Ti at the Σ19 (116)[1-10] symmetric tilt grain boundary in bcc Mo, most stable site, one solute atom per 0.61 nm² / r2SCAN / nearest Mo neighbor distance of the Ti solute: 2.61 Å / Bader charge of the Ti solute: 1.26 e / Voronoi polyhedral volume of the Ti solute atom: 20.2 Å^3